DFT results

MgCu2SiTe4 (space group I-42m, tetragonal) by HSE => calculated minimum direct band gap 1.64 eV, calculated band gap including spin-orbit coupling 1.34 eV
V3Ra5O12F (space group P63/m, hexagonal), (0001) surface by band alignment in G0W0 (on r2SCAN's bands) (remark: the crystal distorts in a learned potential) => G0W0 ionization potential of the most stable surface 6.71 eV, G0W0 electron affinity of the most stable surface 0.12 eV